We ran DFT-PBEsol on Y2Zr2Rh3 (space group R-3m) and found that its volume is 21 Å³/atom.
We ran GW (G₀W₀@r2SCAN) on LiBa4Bi3O12 (space group Im-3m) and found that its calculated smallest direct gap is 2.211 eV and its median energy of the optical transitions is 8.841 eV.
We ran SevenNet-l3i5 (machine-learned potential) on Mg2Fe3Ga (space group R-3m, no. 166) and found that its volume is 15 Å³/atom.
We ran optB88-vdW on In4N2AsSb (space group P-4m2, no. 115) and found that its density of states within about 0.2 eV of the Fermi level is 0.251 states/eV per atom.
When Ba5Ga5Sn (space group P-6m2) is calculated with DFT (LDA), the volume is 29 Å³/atom.
When Zr2Au4Ga3 (space group C2/m, no. 12) is calculated with DFT-r2SCAN, the mean distance from the Ga site to its first shell of neighbours is 3.103 Å.
We ran DFT-r2SCAN on MnNi6Zn (space group P4/mmm) and found that its volume is 11 Å³/atom.
We ran DFT-r2SCAN on Pb2Hg2SeTe3 (space group R-3m, no. 166) and found that its lattice constant a is 4.405 Å, its lattice constant c is 43.09 Å, its density is 8.788 g/cm³ and its mean distance to the nearest neighbour is 3.083 Å.